When an orthorhombic InLa₂Ge(010) slab in Amm2 (13.9 Å film) is calculated with LDA, the density of states within about 0.2 eV of the Fermi energy is 1.013 states/eV per atom.

We ran PBEsol on a tetragonal TaHf₂Si₂(100) slab in P4/mbm (10.2 Å film) and found that its density of states within about 0.2 eV of the Fermi energy is 0.749 states/eV per atom.